First-principles data

hybrid DFT (HSE06) predicts that cobalt replacing lanthanum in hexagonal La2O3 [P-3m1, #164] (charge 0, spin 2, about Cs symmetry, nucleus: La with 7 O at 2.36 to 2.73 Å, 3.96 Å from the atom with the most spin, mean of 2 alike) (remark: hardly checked against measurements for such a metal; the isotropic part lacks core polarization) has an isotropic hyperfine constant a_iso of ¹³⁹La of 4.76 MHz and a ¹³⁹La dipolar hyperfine term A_dip (A∥ = A_iso + 2A_dip) of 0.93 MHz.